Calculated properties

compound, space group, system, theory, CBM depth below vacuum [eV]
β-Ge3N4, P63/m, "(0001) surface, 7.8 Å film", WC, 5.3